Simulation summary

Calculations on SrNiRuGa2 (I-4m2) with DFT-r2SCAN yield a CIELAB lightness L* of 77, an a* coordinate in CIELAB color space of 0.00, a CIELAB b* of 3 and a chroma (C*ab) of 3.